DFT results

We ran PBEsol on rescaled r2SCAN geometries on Br migration by the interstitial mechanism in Mo (Im-3m) (remark: not checked against measurements; the small cell strains the interstitial, raising its energy; the small cell strains the saddle, raising its energy) and found that its E<sub>m</sub> (3D diffusion, without ZPE) is 0.05 eV and its E<sub>m</sub> for 3D diffusion (incl. r2SCAN ZPE) is 0.04 eV.